r²SCAN run on K3Cr11S18 [C2/m] finished: shear modulus = 38.3 GPa, Young's modulus = 94.8 GPa, Poisson ratio = 0.24, density = 3.48 g/cm³, hydrostatic bulk modulus = 58.1 GPa, universal anisotropy index = 0.43